DFT results

| compound | symmetry | theory | magnetic moment [μB/atom] |
|---|---|---|---|
| Rb2CdSiO4 | C2221 | r2SCAN meta-GGA | 0.00 |